Calculations on VTi3S6 [P-31c] with r²SCAN + SOC yield a magnetocrystalline anisotropy constant of 0.0041 MJ/m³ and a magnetocrystalline energy of 0.0045 meV per magnetic atom.
With r²SCAN + SOC, we obtain for β-GaS [P63/mmc] a σ/τ (undoped, 900 K) of 8.9e-05 ×10¹⁸ per Ω m s.
With r²SCAN, we obtain for MoNdBO6 [P21/c] a Fröhlich α (electrons) of 8.08.
With r²SCAN, we obtain for Cu2PdTi2 [P4/nmm] an electron count per formula unit in the interstitial region of 0.09.
Calculations on Cu4FeSc5 [P4/mmm] with r²SCAN + SOC yield a m_orb(Fe) for M ∥ c of 0.057 μ_B.
With r²SCAN, we obtain for Au-197 Moessbauer spectrometry of Ga2AuPdSr [P4/nmm] a nuclear quadrupole splitting of Au of 0.85 mm/s, an Au-site Vzz of 8.00 ×10²¹ V/m² and an Au-site field-gradient asymmetry parameter of 0.00.
With r²SCAN+rVV10, we obtain for La6TcCl10 [P1] a net magnetic moment μ of 0.0 μB/atom.
Calculations on interstitial W (W_i) in WLa6O12 [R-3] with r²SCAN with HSE06 band edges (remark: further charges may be stable) yield a spectral width of the emission at room temperature (h⁺ capture, initial q = +5) of 0.64 eV.
With HSE, we obtain for Mg on Al's site next to a vacancy of Al in rhombohedral LaAlO3 [R-3c] (remark: a level of Mg_Al–v_Al may be missing) a transition level (2-/4-) above Ev of 1.52 eV and a transition level (2-/4-) below Ec of 3.94 eV.
With r²SCAN, we obtain for V4C2SbS [P-6m2] a spin-wave velocity along the fastest direction of 57 km s⁻¹.
Calculations on Ni2TaTe3 [P21/m] with r²SCAN+rVV10 yield a lowest bulk plasmon energy of 17.77 eV and a hyperbolic window width of 0.04 eV.
With r²SCAN with HSE06 band edges, we obtain for substitutional C on the N site (C_N) in ordered In0.75Ga0.25N [Cm] (2a site at x = 0.43, y = 0, z = 0.1, in equilibrium with the competing phases the host would decompose into) (remark: further charges may be stable) an E_f(q = +3, EF = E_VBM) of -0.11 eV and an E_f(q = +2, EF = E_VBM) of 0.84 eV.
Calculations on NbBa5N4F2 [Amm2] with r²SCAN yield a F 2p orbital occupancy per atom of 5.7 and a centre of gravity of the occupied F 2p states with respect to the top of the valence band of -7.14 eV.
With HSE06 + SOC, we obtain for Cd2GeAs4 [Pnma] a σa/τ (undoped, 300 K) of 1.9e-06 ×10¹⁸ per Ω m s.
With r²SCAN+rVV10, we obtain for Cmcm TaB(010) on Fm-3m RaF2(111) a shortest distance across the interface of 2.04 angstrom and an interface dipole potential step ΔV of 1.54 eV.
With r²SCAN, we obtain for Ir2Ba2Ge2B [C2/m] a magnitude of the Ir quadrupole coupling constant of 159 MHz and a highest Ir NQR frequency of 80.0 MHz.